{"compound": "gaseous WCl5(thf)", "system": "name: pentachloro(tetrahydrofuran)tungsten", "method": "G0W0@ωB97X-D3(BJ)//ωB97X-D3(BJ)", "remark": "not checked against measurements", "binding energy of occupied level 25 (counted from the highest, with levels of like energy grouped) [eV]": 21.0, "binding energy of occupied level 26 (counted from the highest, with levels of like energy grouped) [eV]": 21.0, "binding energy of occupied level 27 (counted from the highest, with levels of like energy grouped) [eV]": 24.5, "binding energy of occupied level 28 (counted from the highest, with levels of like energy grouped) [eV]": 24.5, "binding energy of occupied level 29 (counted from the highest, with levels of like energy grouped) [eV]": 24.5, "binding energy of occupied level 30 (counted from the highest, with levels of like energy grouped) [eV]": 24.6}